Formula & Space group & Theory & Electrons per atom (filled shells, Sb 5p) & Band centre from the Fermi level (filled shells, Sb 5p) [eV] \\
\hline
SmCoSb3 & Pbcm & r2SCAN & 3.4 & -3.25 \\